NiAuAgIn2 (space group P3m1), (11-20) surface, 4.4 Å film
functional: HSE06 hybrid DFT
remark: doubtful
average DOS within approximately ±0.2 eV of the Fermi level: 0.396 states/eV per atom

Ge₃RhSr (space group I4mm), (100) facet, d_slab = 8.8 Å
functional: HSE06 hybrid DFT
work function Φ: 3.77 eV

Al₂Ti (space group Pmmn), (100) facet, d_slab = 4.6 Å
functional: DFT (PBEsol)
work function Φ: 3.90 eV

Hf₅N₆Y (space group C2/m), (010) facet, d_slab = 14.5 Å
functional: DFT (PBEsol)
work function Φ: 3.35 eV